DFT results

DFT-r2SCAN run on Mn3Co3Si2 (R3m) finished: average net Bader charge per Mn atom = 0.41 e, average net Bader charge per Co atom = -0.36 e, average net Bader charge per Si atom = -0.07 e
DFT-r2SCAN run on silver titanyl phosphate (C2/c) finished: average net Bader charge per Ag atom = 0.76 e, average net Bader charge per Ti atom = 2.41 e, average net Bader charge per P atom = 3.88 e, average net Bader charge per O atom = -1.41 e
DFT-r2SCAN run on Zr3Cu4Ga4 (Immm) finished: average net Bader charge per Zr atom = 1.52 e, average net Bader charge per Cu atom = -0.48 e, average net Bader charge per Ga atom = -0.66 e
DFT-r2SCAN run on Sr2La3Si7 (P-62m) finished: average net Bader charge per Sr atom = 1.34 e, average net Bader charge per La atom = 1.32 e, average net Bader charge per Si atom = -0.95 e
DFT-r2SCAN run on ZrZnInGa (Pmmm) finished: average net Bader charge per Zr atom = 1.23 e, average net Bader charge per Zn atom = -0.34 e, average net Bader charge per In atom = -0.31 e, average net Bader charge per Ga atom = -0.59 e
r²SCAN+rVV10 run on Rb4NpSe5 (I4) finished: average net Bader charge per Rb atom = 0.79 e, average net Bader charge per Np atom = 1.86 e, average net Bader charge per Se atom = -1.00 e
r²SCAN+rVV10 run on Ba2SiAsP (Pmmn) finished: average net Bader charge per Ba atom = 1.29 e, average net Bader charge per Si atom = 0.26 e, average net Bader charge per As atom = -1.50 e, average net Bader charge per P atom = -1.34 e
DFT-r2SCAN run on Hf5Si4 (P6_3/mcm) finished: average net Bader charge per Hf atom = 1.26 e, average net Bader charge per Si atom = -1.58 e
DFT-r2SCAN run on Sr2H3Br (P-3m1) finished: average net Bader charge per Sr atom = 1.51 e, average net Bader charge per H atom = -0.73 e, average net Bader charge per Br atom = -0.83 e
DFT-r2SCAN run on NbVAu (Cm) finished: average net Bader charge per Nb atom = 0.69 e, average net Bader charge per V atom = 0.68 e, average net Bader charge per Au atom = -1.38 e
DFT-r2SCAN run on Au5Zn4Ga (P4/mmm) finished: average net Bader charge per Au atom = -0.62 e, average net Bader charge per Zn atom = 0.63 e, average net Bader charge per Ga atom = 0.55 e
DFT-r2SCAN run on Ba4Mg3H14 (P-62m) finished: average net Bader charge per Ba atom = 1.45 e, average net Bader charge per Mg atom = 1.66 e, average net Bader charge per H atom = -0.77 e
DFT-r2SCAN run on Ag2SeO4 (Fddd) finished: average net Bader charge per Ag atom = 0.73 e, average net Bader charge per Se atom = 2.90 e, average net Bader charge per O atom = -1.09 e
DFT-r2SCAN run on La6RhAl2 (P-62m) finished: average net Bader charge per La atom = 0.80 e, average net Bader charge per Rh atom = -1.85 e, average net Bader charge per Al atom = -1.46 e
DFT-r2SCAN run on divanadium phosphide (Pnma) finished: average net Bader charge per V atom = 0.87 e, average net Bader charge per P atom = -1.74 e
DFT-r2SCAN run on phenacite-type LiZnAsO4 finished: average net Bader charge per Li atom = 0.90 e, average net Bader charge per Zn atom = 1.38 e, average net Bader charge per As atom = 2.85 e, average net Bader charge per O atom = -1.28 e
r²SCAN+rVV10 run on KHg5Cl11 (C2/m) finished: average net Bader charge per K atom = 0.89 e, average net Bader charge per Hg atom = 0.90 e, average net Bader charge per Cl atom = -0.49 e
DFT-r2SCAN run on YNi4B2 (P4_2/mnm) finished: average net Bader charge per Y atom = 1.72 e, average net Bader charge per Ni atom = -0.15 e, average net Bader charge per B atom = -0.55 e
DFT-r2SCAN run on Ni2Pd2Pt (Immm) finished: average net Bader charge per Ni atom = 0.38 e, average net Bader charge per Pd atom = -0.14 e, average net Bader charge per Pt atom = -0.47 e
DFT-r2SCAN run on Mn3Ir4Ga (Pmmm) finished: average net Bader charge per Mn atom = 0.97 e, average net Bader charge per Ir atom = -0.93 e, average net Bader charge per Ga atom = 0.83 e
DFT-r2SCAN run on PdAu2Zn (P4/mmm) finished: average net Bader charge per Pd atom = -0.10 e, average net Bader charge per Au atom = -0.28 e, average net Bader charge per Zn atom = 0.67 e
r²SCAN+rVV10 run on Hg3HfTe2F6 (P-3m1) finished: average net Bader charge per Hg atom = 0.40 e, average net Bader charge per Hf atom = 2.90 e, average net Bader charge per Te atom = 0.30 e, average net Bader charge per F atom = -0.78 e
DFT-r2SCAN run on Sr4CaAg2 (P2_1/m) finished: average net Bader charge per Sr atom = 1.01 e, average net Bader charge per Ca atom = 0.43 e, average net Bader charge per Ag atom = -2.24 e
DFT-r2SCAN run on Sr2ZnIn (Fm-3m) finished: average net Bader charge per Sr atom = 1.27 e, average net Bader charge per Zn atom = -0.98 e, average net Bader charge per In atom = -1.55 e
r²SCAN+rVV10 run on MnGeON (P4/nmm) finished: average net Bader charge per Mn atom = 1.41 e, average net Bader charge per Ge atom = 1.31 e, average net Bader charge per O atom = -1.29 e, average net Bader charge per N atom = -1.43 e
DFT-r2SCAN run on CoMnCr4S8 (F-43m) finished: average net Bader charge per Co atom = 0.95 e, average net Bader charge per Mn atom = 1.26 e, average net Bader charge per Cr atom = 1.42 e, average net Bader charge per S atom = -0.98 e
DFT-r2SCAN run on La2Au4InGe3 (P-4m2) finished: average net Bader charge per La atom = 1.65 e, average net Bader charge per Au atom = -0.93 e, average net Bader charge per In atom = 0.47 e, average net Bader charge per Ge atom = -0.01 e
DFT-r2SCAN run on BaPtSn2 (Cmcm) finished: average net Bader charge per Ba atom = 1.25 e, average net Bader charge per Pt atom = -1.37 e, average net Bader charge per Sn atom = 0.06 e
r²SCAN+rVV10 run on C16H16N6 (P21/c) finished: average net Bader charge per C atom = 0.43 e, average net Bader charge per H atom = 0.05 e, average net Bader charge per N atom = -1.26 e
DFT-r2SCAN run on LaTiNbIr2 (I-4m2) finished: average net Bader charge per La atom = 1.49 e, average net Bader charge per Ti atom = 1.37 e, average net Bader charge per Nb atom = 1.08 e, average net Bader charge per Ir atom = -1.97 e
DFT-r2SCAN run on SrY3Zn4 (P4/mmm) finished: average net Bader charge per Sr atom = 1.23 e, average net Bader charge per Y atom = 1.48 e, average net Bader charge per Zn atom = -1.41 e
DFT-r2SCAN run on TiCoPdZn (P4mm) finished: average net Bader charge per Ti atom = 1.43 e, average net Bader charge per Co atom = -0.69 e, average net Bader charge per Pd atom = -0.92 e, average net Bader charge per Zn atom = 0.18 e